At the MACE-MPA-0+D3(BJ) (machine-learned potential) level, Sn3Hf2S10 (P-3m1) (strained +1.8% in shear between [11-20] and [0001]) shows a lowest optical phonon at the zone centre (negative if imaginary) of 14.54 cm⁻¹.

According to r2SCAN meta-GGA, Mg2Cd3S4Se (R3m) has a lowest optical phonon at the zone centre (negative if imaginary) of 27.43 cm⁻¹.

At the r2SCAN meta-GGA level, ordered ZnS0.5Se0.5 (I-42d) (-1% biaxial strain parallel to (110)) shows a lowest optical phonon at the zone centre (negative if imaginary) of 78.82 cm⁻¹.

According to vdW-DF-cx, ThNa2As2 (P-3m1) has a lowest optical phonon at the zone centre (negative if imaginary) of 107.8 cm⁻¹.